Calculated properties

| crystal | space group | case | method | remark | energy relative to the P3m1 order with 25% unlike pairs [meV/atom] |
|---|---|---|---|---|---|
| In2NP | P3m1 | P3m1 order with 12% unlike pairs | PBEsol | - | -9.853 |
| Sc2BiSb | P3m1 | P3m1 order with 12% unlike pairs | HSE06 | doubtful: it includes the strain energy of another functional's geometry | 0.109 |